DFT results

Compound & Space group & System & Theory & Energy relative to the unstrained cell [meV/atom] & Mean in-plane stress, positive in tension [GPa] \\
\hline
cubic ZnTiF₆ & Fm3̄m & (001) biaxial strain, ε = -3% & r²SCAN & 21.64 & -8.665 \\
orthorhombic In₄P₃Sb & Amm2 & (100) biaxial strain, ε = +0.75% & SOGGA & 1.092 & 0.862 \\
wurtzite BP & P63mc & +2.25% biaxial strain in the (11-20) plane, other dimensions held & GGA-PBEsol & 15.12 & 9.578 \\
cubic PbSe₂ & Pa3̄ & (111) biaxial strain, ε = +2.4% & DFT-LDA & 2.495 & 0.589 \\